Computed values

## stannite copper cadmium tin selenide, -3% uniaxial strain along [100]
vdW-DF results
strain energy: 1.979 meV per atom
applied uniaxial stress (σ > 0 for tension): -0.745 GPa

## Hf2PtNiSi4 (Pm, #6), -0.75% biaxial strain in the (001) plane
PET-OMat-S (machine-learned potential) results
strain energy: 1.056 meV per atom
mean in-plane stress (negative in compression): -1.574 GPa

## C10H10F6IN2P (C2/m, #12), -1.5% biaxial strain in the (100) plane, other dimensions held
rVV10 results
strain energy: 0.430 meV per atom
mean in-plane stress (negative in compression): -0.389 GPa

## Ir8Ni (I4/mmm, #139), -1.5% uniaxial strain along [100]
PET-OMat-S (machine-learned potential) results
strain energy: 4.990 meV per atom
applied uniaxial stress (σ > 0 for tension): -7.727 GPa

## W2TiS5Te (Cm), +0.5% biaxial strain in the (001) plane
PET-OMat-S+D3(BJ) (machine-learned potential) results
strain energy: 0.322 meV per atom
mean in-plane stress (negative in compression): 0.524 GPa

## NaLiZnO2 (P3m1), -2.4% uniaxial strain along [0001]
MACE-MPA-0 (machine-learned potential) results
strain energy: 2.187 meV per atom
applied uniaxial stress (σ > 0 for tension): -2.578 GPa

## AuIn2 (Fm-3m, #225), -1.5% biaxial strain in the (110) plane
HISS+SOC results
remark: doubtful
strain energy: 3.100 meV per atom

## Be2Hf (P6/mmm, #191), +0.75% uniaxial strain along [11-20]
PET-MAD-S 1.6 (machine-learned potential) results
strain energy: 0.376 meV per atom
applied uniaxial stress (σ > 0 for tension): 1.271 GPa